First-principles data

Calculations on Se4 Ta1 W1 (Pmma) with rVV10 yield a DOS within ~0.4 eV of EF of 0.511 states/eV per atom, a VRH shear modulus G of 27.34 GPa, an aggregate Young's modulus Y (VRH) of 69.08 GPa and a Poisson's ratio from the Hill-averaged bulk and shear moduli of 0.263.

With LDA, we obtain for a neutral Se vacancy in Pd5SnSe (P4/mmm) (28-atom cell) a DOS within ~0.4 eV of EF of 0.472 states/eV per atom.

Calculations on RuCu8Al3 (P3m1) with BEEF-vdW yield a DOS within ~0.4 eV of EF of 0.380 states/eV per atom.

With HSEsol, we obtain for the v_Rh (q = 0) defect (site 1 of 4) in Mg1 Rh8 Y3 (Cm) (36-atom supercell) a DOS within ~0.4 eV of EF of 0.550 states/eV per atom.

With vdW-DF2, we obtain for the v_Nb (q = 0) defect (site 1 of 2) in Al1 Nb2 Ru6 Ti3 (Pmm2) (24-atom supercell) (remark: doubtful: the average over energy may be far from the value at the Fermi level itself, and can even change the other way) a DOS within ~0.4 eV of EF of 0.401 states/eV per atom.

Calculations on the v_Sc (q = 0) defect (8-fold site) in Ag2 Al1 Cu1 Sc4 (R-3m) (32-atom supercell) with HSE12s yield a DOS within ~0.4 eV of EF of 0.579 states/eV per atom.

With HSEsol, we obtain for Cd substituting for Au in Nb2AuC (R-3m) (1 in 7) a DOS within ~0.4 eV of EF of 0.422 states/eV per atom.

Calculations on Ru3Co4Ge2Si2 (P3m1) with HSE06 yield a DOS within ~0.4 eV of EF of 0.268 states/eV per atom, a near-EF spin polarization of 3.73 % and a max. atomic spin moment ms of 2.196 μ_B.

Calculations on In8 N3 Sb5 (Cm) with r2SCAN+SOC yield a DOS within ~0.4 eV of EF of 0.190 states/eV per atom.

With HSE12s, we obtain for In3 La5 (C2/c) a DOS within ~0.4 eV of EF of 0.862 states/eV per atom.

Calculations on the v_S (q = 0) defect (site 7 of 8) in Mo1 Nb2 S8 Sn1 (P3m1) (36-atom supercell) with PBEsol yield a DOS within ~0.4 eV of EF of 0.562 states/eV per atom, a total spin magnetic moment of the cell of 0.000 μ_B and a max. atomic spin moment ms of 0.000 μ_B.

With HSE06, we obtain for the Ge_i (q = 0) defect in Cu2 Ge3 Sr3 (Cmcm) (32-atom supercell) a DOS within ~0.4 eV of EF of 0.395 states/eV per atom.

Calculations on Ge8 Sc1 Y3 (C222) with HSE06 yield a DOS within ~0.4 eV of EF of 0.317 states/eV per atom and a ΔH_mix relative to YGe2 (I41/amd) and ScGe2 (I41/amd) of 12.83 meV/atom.

Calculations on the Bi_Po defect in Po1 Y1 (Fm-3m) (doped with 12.5% bismuth) with vdW-DF2 yield a DOS within ~0.4 eV of EF of 0.654 states/eV per atom.

Calculations on Mn1 Ni6 Sn1 (Fm-3m) with PBEsol+SOC yield a DOS within ~0.4 eV of EF of 1.039 states/eV per atom, a max. atomic spin moment ms of 3.320 μ_B and a maximum magnitude of the site-projected orbital moment of 0.017 μ_B.

Calculations on the v_Se (q = 0) defect (next to 2 Hf and 1 Zr) in Hf1 Se8 Ta1 Zr2 (P2/m) (24-atom supercell) with r2SCAN+D3(BJ) yield a DOS within ~0.4 eV of EF of 0.458 states/eV per atom.

With r²SCAN, we obtain for a neutral Rh vacancy in Rh2ZnIn5 (P42/m) (32-atom cell) a DOS within ~0.4 eV of EF of 0.275 states/eV per atom.

Calculations on Cu4 Rh1 Ti1 (F-43m) with HSE06 yield a DOS within ~0.4 eV of EF of 0.522 states/eV per atom.

Calculations on the Mg_Pb defect in Pb3 Sb1 Zr5 (P63/mcm) (substituted fraction x = 1/12) with PBEsol yield a DOS within ~0.4 eV of EF of 0.600 states/eV per atom.

With HSE06, we obtain for the C_N defect (site 1 of 8) in ordered Zr0.5Ti0.5N (P4mm) (doped with 6.25% carbon) a DOS within ~0.4 eV of EF of 0.309 states/eV per atom.

Calculations on Ca2 Cu1 Ni1 Si4 (Imm2) with HSE06 yield a DOS within ~0.4 eV of EF of 0.225 states/eV per atom and a ΔH_mix relative to CaNiSi2 (P63/mmc) and CaCuSi2 (P63/mmc) of -14.17 meV/atom.

Calculations on O4 Ru1 Y1 (P21/c) with optB88-vdW yield a DOS within ~0.4 eV of EF of 0.580 states/eV per atom.

Calculations on N4 Ti1 V1 Zr1 (Cmc21) with r2SCAN+D3(BJ) yield a DOS within ~0.4 eV of EF of 0.293 states/eV per atom.

With PBEsol, we obtain for the Te_Br defect (4-fold site) in Br4 Fe1 Na2 (Cmmm) (substituted fraction x = 1/16) a DOS within ~0.4 eV of EF of 0.345 states/eV per atom, a near-EF spin polarization of -74.51 %, a total spin magnetic moment of the cell of 17 μ_B and a max. atomic spin moment ms of 3.644 μ_B.